First-principles data

According to DFT-HSE06, chalcopyrite zinc tin phosphide (I4̄2d) (ε_biax = +2% in the (001) plane, all other strains zero) has a calculated energy band gap of 1.4 eV. In the lab, ZnSnP2 (chalcopyrite, I-42d) shows a band gap of 1.45 eV (300 K, direct, undoped).

At the EV93 level, AuAgBr₅ (C2/m) (+1.6% (100) biaxial strain) shows a calculated energy band gap of 0.0 eV.

According to rev-vdW-DF2, Sr4Se3 (R-3m) has a calculated energy band gap of 0.0 eV.

At the HSE06@PBE level, 2H-LiTaS₂ shows a calculated energy band gap of 1.1 eV.

According to TASK, cubic calcium titanium oxide (Pm3̄m) has a calculated energy band gap of 2.8 eV. As measured, CaTiO3 (Pnma) has a band gap of 3.4 eV (ceramic, approximate).

According to DFT-HSE06, La₂YLuO₆ (Pm) has a calculated energy band gap of 5.5 eV.

According to r2SCAN-L, Cd₃Hg₂ZnTe₆ (Cm) (-1.5% (001) biaxial strain) has a calculated energy band gap of 0.5 eV.

According to DFT (LDA), FePt₆Hg (P4/mmm) has a calculated energy band gap of 0.0 eV.

At the DFT-HSE06 level, CoAu₂In (Pmmm) shows a calculated energy band gap of 0.0 eV.

According to HISS, Ni5InCu4Bi2 (Cm) (on the lattice of Ni5AgCu4Bi2) has a calculated energy band gap of 0.0 eV.

According to DFT-PBEsol, Hg2SnSiP4 (I-4) has a calculated energy band gap of 0.4 eV.

According to HSE06+D3, La4SiGeBr4 (P2/m) has a calculated energy band gap of 0.7 eV.